A complex of a C-for-N substitution and a Zn-for-Al substitution in 2H-AlN (charge -1, spin 1/2, about C3v symmetry, nucleus: Al with 4 N at 1.85 to 1.90 Å, 3.74 Å from the atom with the most spin, mean of 6 alike) was studied in r²SCAN on HSE06 geometries, where its quadrupole coupling eQVzz/h of ²⁷Al equals -3.81 MHz and its net spin on the atom (in its Voronoi cell) equals -0.001 electrons. Within DD-PBE0 on HSE06 geometries, Ca on Al's site next to Zr on Al's site in α-Al2O3 [R-3c] (charge +2, spin 1, about C1 symmetry, nucleus: Al with 6 O at 1.80 to 2.19 Å, 2.19 Å from the atom with the most spin) is found to have a quadrupole coupling eQVzz/h of ²⁷Al of -6.52 MHz and a net spin on the atom (in its Voronoi cell) of -0.008 electrons.